We ran r2SCAN meta-GGA on Cs$_{3}$SbBr$_{2}$F$_{6}$ in C2/m, #12 and found that its minimum Sb–F interatomic distance is 1.89 angstrom, its minimum Cs–F interatomic distance is 3.15 angstrom and its minimum Cs–Br interatomic distance is 3.46 angstrom. We ran r2SCAN meta-GGA on Na$_{2}$GeIr$_{2}$S$_{6}$ in C2/m, #12 and found that its average Bader volume per Na atom is 9.6 Å^3, its average Bader volume per Ge atom is 11.7 Å^3, its average Bader volume per Ir atom is 15.7 Å^3 and its average Bader volume per S atom is 25.3 Å^3. We ran r2SCAN meta-GGA on Sr$_{2}$AgIn$_{2}$ in C2/m, #12 and found that its bare intraband plasma frequency ħω_p is 2.69 eV, its minimum Drude plasma frequency over polarization directions is 1.93 eV, its lowest plasmon excitation energy is 10.05 eV, its plasmonic quality factor −ε$_{1}$/ε$_{2}$ at 633 nm is 0.35, its percentage of solar radiation absorbed by an opaque slab is 41 % and its T$_{vis}$ of a 10 nm film is 34 %. We ran r2SCAN meta-GGA on Rh$_{2}$In$_{5}$ in C2/m, #12 and found that its elastic stiffness C46 is 4.3 GPa.